Computed values

r2SCAN meta-GGA gives monoclinic InIr$_{2}$La$_{2}$ (C2/c) an elastic constant C$_{46}$ of -3.6 GPa. r²SCAN+rVV10 predicts that rhombohedral Gd$_{2}$GePo (R$\bar{3}$m) has a cell volume per atom of 29.2 A^3/atom. r2SCAN meta-GGA gives orthorhombic Ni$_{6}$Zr$_{5}$Mg (Immm) an ω$_{p}$ of 3.19 eV, a root mean square (RMS) electron velocity on the Fermi surface of 2.76 ×10⁵ m/s, a ρλ of 14.7 ×10⁻¹⁶ Ω m², a minimum unscreened plasma frequency of 2.62 eV, a highest plasma frequency ω$_{p}$ in any direction of 3.47 eV and a resistivity × MFP along the best axis of 12.5 ×10⁻¹⁶ Ω m². r2SCAN meta-GGA predicts that hexagonal Sc$_{4}$C$_{2}$SbSe (P$\bar{6}$m2) has a color coordinate L* of 73, a CIE 1976 a* coordinate of -8, a yellowness (b*) of 4 and a metric chroma C*$_{ab}$ of 9.